Simulation summary

compound; symmetry; system; functional; result
La13Ga12; Immm; nonmagnetic calculation; r2SCAN+rVV10; V/N 30.1 Å³ per atom
Rb2GdLuO4; P2/m; -; r2SCAN+U, at the ground state's structure; estimated energy of the trivalent cerium 5d state below the bottom of the conduction band 0.04 eV
RbGaSe3; P21/c; -; r2SCAN+rVV10; "Debye sound velocity 1.25 km s⁻¹; longitudinal sound velocity along the fastest direction 2.70 km s⁻¹; minimum sound velocity over all directions 0.50 km s⁻¹; polycrystalline acoustic impedance 9.9 MRayl; κ_min (Cahill, 300 K) 0.26 W/(m K)"
LiHg2; P6/mmm; -; r²SCAN; net spin moment 0.00 Bohr magnetons per atom